Calculated properties

Compound & Space group & System & Method & Remark & Activation energy for V-vacancy-mediated diffusion at equilibrium under V-rich conditions, referenced to the most stable site [eV] & Equilibrium activation energy for diffusion by the N vacancy mechanism, relative to its most stable site (V-rich limit) [eV] & Equilibrium activation energy for diffusion by the V vacancy mechanism, relative to its most stable site (N-rich limit) [eV] & Activation energy for N-vacancy-mediated diffusion at equilibrium under N-rich conditions, referenced to the most stable site [eV] \\
\hline
hexagonal VN & P$\bar{6}$m2, #187 & Zn in solid solution, chemical potentials bounded by the elemental phases or spontaneous vacancy formation, competing compounds not considered & optB86b-vdW on r2SCAN geometries & the same calculation in r2SCAN missed its lab check; a structure wasn't relaxed in its final electronic state; this route is in doubt & 6.84 & 5.25 & 4.11 & 13.45 \\